[PW6B95-D3(BJ)//ωB97X-D3(BJ)] gas-phase reaction of Sb(N(CH3)2)3 with HI to form Sb(N(CH3)2)2I and HN(CH3)2: reaction enthalpy at 298 K = -107.1 kJ/mol
[ωB97M-V//ωB97X-D3(BJ)] gas-phase ligand exchange between TaH2F3 and SiH4 to form TaH3F2 and SiH3F (remark: not checked against measurements): reaction enthalpy at 298 K = 43.9 kJ/mol, Gibbs energy of reaction at 100 °C and 1 bar = 38.3 kJ/mol, Gibbs energy of reaction at 200 °C and 1 bar = 36.7 kJ/mol, Gibbs energy of reaction at 300 °C and 1 bar = 35.2 kJ/mol, Gibbs energy of reaction at 400 °C and 1 bar = 33.6 kJ/mol
[PBE0-D3(BJ)//ωB97X-D3(BJ)] gas-phase ligand exchange between RhH2F4 and SiH4 to form RhH3F3 and SiH3F (remark: not checked against measurements; a species has a lower, rearranged form; a species is a high-lying quartet, not what would really form): reaction enthalpy at 298 K = -248.4 kJ/mol
[CCSD(T)//ωB97X-D3(BJ)] gas-phase formation of BCl3 and CH4 from BCl2CH3 and HCl by protonolysis: reaction enthalpy at 298 K = -59.6 kJ/mol
[CCSD(T)//ωB97X-D3(BJ)] gas-phase protolysis SiH3N(CH3)2 + HN(CH3)2 → SiH2(N(CH3)2)2 + H2: reaction enthalpy at 298 K = -61.4 kJ/mol
[CCSD(T)//ωB97X-D3(BJ)] gas-phase ligand exchange between Ni(CH2CHCH2)2 and GeH4 to form NiH(CH2CHCH2) and GeH3CH2CHCH2 (remark: not checked against measurements; a large T1 diagnostic): reaction enthalpy at 298 K = 166.2 kJ/mol
[PBE0-D3(BJ)//ωB97X-D3(BJ)] vapor-phase protolysis CpRh(CH2=CH2)2 + PH3 → Rh(C2H4)2(PH2) + CpH (remark: the same calculation in ωB97M-V missed its lab check on transition metals' reaction enthalpies): reaction enthalpy at 298 K = 105.5 kJ/mol